Calculated properties

r2SCAN run on Ti6Ru2C5 (R-3m) finished: average volume per atom = 11 Å^3/atom
r2SCAN run on Zr3Tl2C2 (R-3m) finished: average volume per atom = 18 Å^3/atom
r2SCAN run on ScRu4Ga4 (I4mm) finished: average volume per atom = 14 Å^3/atom
r2SCAN+rVV10 run on CuBS2 (Pmc21) finished: average volume per atom = 14 Å^3/atom
r2SCAN+rVV10 run on Cs2SiSb2 (C2/c) finished: average volume per atom = 41 Å^3/atom
r2SCAN+rVV10 run on Be3CdPo4 (I-42m) finished: average volume per atom = 28 Å^3/atom
r2SCAN run on CoNiSn3 (P-3m1) finished: average volume per atom = 18 Å^3/atom
r2SCAN run on Y4Hf4N7 (P-3m1) finished: average volume per atom = 14 Å^3/atom
r2SCAN run on Li21Pd16H21 (Pmmm) finished: average volume per atom = 11 Å^3/atom
r2SCAN run on ScMg2Rh2 (I4/mmm) finished: average volume per atom = 17 Å^3/atom
r2SCAN+U+rVV10 run on VO[BO2F(OH)] (P-1) finished: average volume per atom = 11 Å^3/atom
r2SCAN run on KCuThS3 (Cmcm) finished: average volume per atom = 25 Å^3/atom